DFT results

compound	space group	system	functional	remark	result
ZrSn3TeSe7	Pm	-	rVV10	-	mass per unit volume 5.573 g/cm³; mean NN distance 2.752 Å; lattice constant a 6.143 Å; unit cell dimension b 7.887 Å; c lattice constant 6.938 Å; conventional-cell β 91.72 °
K3RbGe2As4	Cm	-	DD-r2SCANH	-	computed minimum direct energy gap 2.164 eV
CdZn$_{7}$S$_{7}$Se	P3m1, trigonal	-	GW (G₀W₀@PBE)	-	computed minimum direct energy gap 1.771 eV
Sc$_{3}$RuAg$_{2}$	P4/mmm, tetragonal	ε_[001] = +1%, uniaxial	DFT (PBEsol)	-	DOS within ~0.2 eV of E$_{F}$ 0.708 states/eV per atom; E$_{strained}$ − E$_{unstrained}$ 0.564 meV/atom; σ (uniaxial, tension positive) 0.787 GPa
CdGaAsS	R3m, rhombohedral	-	DFT (r2SCAN)	-	K$_{0}$ 66 GPa
Zn$_{2}$Si	Immm, orthorhombic	-	HISS	-	V/N 15.3 Å³/atom
LaCu4In	F-43m	+2% biaxial strain in the (001) plane	r2SCAN+D3(BJ)	-	V/N 16.5 Å³/atom
BSi$_{2}$P	I$\bar{4}$2d, tetragonal	ε_[100] = -1.2%, uniaxial	hybrid DFT (HSE06)	-	computed energy band gap 0.93 eV
Ca$_{2}$Pt$_{2}$Sn	Immm, orthorhombic	-	DFT (r2SCAN)	-	frequency of the lowest Γ-point optical mode (negative values denote imaginary frequencies) 74.32 cm⁻¹; dimensionless electron–phonon coupling λ$_{el}$-ph 0.439; average distance an electron travels between collisions at 300 K 7.426 nm
KLi$_{2}$SbS$_{4}$	I$\bar{4}$2m, tetragonal	sheared by +1.5% between the [110] and [001] axes	SCAN	-	computed minimum direct energy gap 2.474 eV
SnGe$_{2}$	P$\bar{3}$m1, trigonal	under biaxial strain of +0.5% in the (0001) plane	DFT (r2SCAN)	-	out-of-plane strain normal to (0001) -0.195 %
CaCu5-type SrPt$_{5}$	-	under biaxial strain of -2.4% in the (10$\bar{1}$0) plane	DFT (LDA)	-	DOS within ~0.2 eV of E$_{F}$ 0.597 states/eV per atom
La$_{3}$ZnN	P4/mmm, tetragonal	-	hybrid DFT (HSE06)	-	computed energy band gap 0.00 eV
Lu$_{3}$Ni$_{2}$Au	P4/mmm, tetragonal	-	HISS	-	elastic stiffness constant C$_{33}$ 171.1 GPa; elastic stiffness constant C$_{44}$ 37.76 GPa; ν$_{VRH}$ 0.316; isotropic aggregate V$_{P}$ 3.564 km/s; transverse sound velocity v$_{t}$ of the polycrystalline aggregate 1.849 km/s; Θ$_{D}$ (elastic) 229.9 K
HfAsBi	P4/nmm	-	hybrid DFT (HSE06)	-	DOS within ~0.2 eV of E$_{F}$ 0.117 states/eV per atom
ε-indium monoselenide	P$\bar{6}$m2, hexagonal	sheared by +3.38% between the [1$\bar{1}$00] and [0001] axes	vdW-DF2	-	E$_{strained}$ − E$_{unstrained}$ 0.690 meV/atom; shear stress 0.184 GPa
Zr$_{2}$Cu$_{4}$ZnAl	P$\bar{3}$m1, trigonal	at the lattice parameters of Zr$_{2}$Ni$_{4}$ZnAl	hybrid DFT (HSE06)	-	DOS within ~0.2 eV of E$_{F}$ 0.356 states/eV per atom
Ga$_{2}$SSe$_{2}$	Imm2, orthorhombic	-	r2SCAN+D4	-	direction-averaged hole mass m$_{h}$ (harmonic mean) 1.084 m_e
Ti$_{2}$W$_{2}$GeSi	P4mm, tetragonal	-	HISS	-	V/N 15.6 Å³/atom
BeCd$_{3}$S$_{2}$Te$_{2}$	R3m, rhombohedral	-	HSEsol	-	computed minimum direct energy gap 0.926 eV; direction-averaged hole mass m$_{h}$ (harmonic mean) 0.311 m_e
MgSc$_{2}$Hf	P4/mmm, tetragonal	-	hybrid DFT (HSE06)	-	V/N 23.6 Å³/atom
GaSbSeTe$_{2}$	C2/m, monoclinic	-	BEEF-vdW	-	formation energy from the elements -0.26 eV/atom
WO3	P21/c	+3.6% shear strain between [001] and [010]	DFT (r2SCAN)	doubtful: two programs disagree under PBEsol	mean NN distance 1.788 Å; shortest center-to-vertex distance in the O coordination polyhedron 1.751 Å
KIn$_{2}$F$_{7}$	Cmmm, orthorhombic	-	hybrid DFT (HSE06)	-	computed minimum direct energy gap 6.207 eV